[DD-PBE0 on HSE06 geometries] diamond cubic Si (Fd-3m), Ge on Si's site next to interstitial Co, charge +1, spin 1, about C2v symmetry, nucleus: Si with 3 Si at 2.35 to 2.39 Å, 1 Ge at 2.43 Å and 1 Co at 2.44 Å, 2.44 Å from the atom with the most spin, mean of 2 alike (remark: the isotropic part lacks core polarization): ²⁹Si a_iso = -5.08 MHz, ²⁹Si dipolar hyperfine coupling T (A∥ = a_iso + 2T) = 1.60 MHz